{"compound": "Ni2In-type rubidium sulfide", "method": "GGA-PBEsol", "relative energy E_rel (reference: Fm-3m structure) [meV per atom]": 68.10}
{"compound": "tetragonal ZrS2 (zirconium disulfide)", "space_group": "P42/nmc, No. 137", "method": "PET-MAD-S 1.6 (machine-learned potential)", "relative energy E_rel (reference: Fm-3m structure) [meV per atom]": -67.59}